Computed values

| Compound | Space group | System | Theory | Result |
|---|---|---|---|---|
| AuAgSe | P21 | T/K = 300 | r2SCAN+rVV10 | median group velocity of heat-carrying phonons along the direction of lowest thermal conductivity 0.79 km s⁻¹; median lifetime of heat-carrying phonons along the direction of lowest thermal conductivity 13 ps |
| monoclinic MnCuO2 | - | T/K = 600 | r2SCAN+U | v_median of heat carriers along the axis of largest κ 3.6 km s⁻¹; median lifetime of phonons carrying heat along the best-conducting direction 8.6 ps |
| RbAlF4 | Pmmn | at 300 K | r2SCAN | median group velocity of heat-carrying phonons along the direction of lowest thermal conductivity 1.7 km s⁻¹; median lifetime of heat-carrying phonons along the direction of lowest thermal conductivity 1.5 ps |
| PrBr3 | P63/m | T/K = 300 | r2SCAN+rVV10 | v_median of heat carriers along the axis of largest κ 1.5 km s⁻¹; median lifetime of phonons carrying heat along the best-conducting direction 4.4 ps |
| TbPS | Pnma | at 300 K | r2SCAN | median group velocity of heat-carrying phonons along the direction of lowest thermal conductivity 1.9 km s⁻¹; median lifetime of heat-carrying phonons along the direction of lowest thermal conductivity 21 ps |
| KPaAs2 | R-3m | at 300 K | r2SCAN+rVV10 | median group velocity of heat-carrying phonons along the direction of lowest thermal conductivity 1.1 km s⁻¹; median lifetime of heat-carrying phonons along the direction of lowest thermal conductivity 25 ps |
| HfCuRbSe2S | Cmcm | T/K = 300 | r2SCAN | v_median of heat carriers along the axis of largest κ 1.7 km s⁻¹; median lifetime of phonons carrying heat along the best-conducting direction 8.1 ps |
| Nb2SrO4 | Pbcm | T/K = 300 | r2SCAN | v_median of heat carriers along the axis of largest κ 2.9 km s⁻¹; median lifetime of phonons carrying heat along the best-conducting direction 10 ps |